Simulation summary

- FeMn3Y2Ge4 (C222): r2SCAN meta-GGA magnetization M 0.93 μ_B/atom
- Co3PdNi2 (P-6m2): r2SCAN+rVV10 magnetization M 1.25 μ_B/atom
- Pt2VSSe5 (Cm), nanosheet, 1L: r2SCAN meta-GGA magnetization M 0.11 μ_B/atom
- Co2Pt3NiCu2 (P-1): r2SCAN meta-GGA magnetization M 0.66 μ_B/atom
- USiSe (I4/mmm), (1 0 0) surface, 3.9 Å thick layer: DFT-LDA magnetization M 0.62 μ_B/atom
- Ni8Pd6PtFe (Cmmm): r2SCAN meta-GGA magnetization M 0.78 μ_B/atom
- Fe2LaSi (R-3m), (11-20) surface, 4.0 Å thick layer: optPBE-vdW magnetization M 0.93 μ_B/atom
- CuCo (R-3m), (11-20) surface, 3.7 Å thick layer: r2SCAN meta-GGA magnetization M 0.96 μ_B/atom
- Co4RhTi5 (P4/mmm), (1 1 0) surface, 8.3 Å thick layer: DFT (PBEsol) (remark: doubtful) magnetization M 0.02 μ_B/atom
- Mo3Tb2Si4 (P21/c), (0 1 0) surface, 13.7 Å thick layer: DFT (PBEsol) magnetization M 1.32 μ_B/atom
- YCoSb2 (P4/nmm), (100) surface, 8.5 Å film: v2-sregTM magnetization M 0.25 μ_B/atom
- Rh2NiGe (Fm-3m), (110) surface, 4.2 Å film: vdW-DF-C09 magnetization M 0.39 μ_B/atom
- Ni3Fe2Mn (P4/mmm): SCAN+rVV10 magnetization M 1.81 μ_B/atom
- La2ZnRhO6 (P21/c), (010) surface, 11.3 Å film: SOGGA magnetization M 0.10 μ_B/atom
- Cu2CoSiO5 (C2/m): optB88-vdW magnetization M 0.30 μ_B/atom
- Ba6Os2N6O (R-3): r2SCAN meta-GGA magnetization M 0.13 μ_B/atom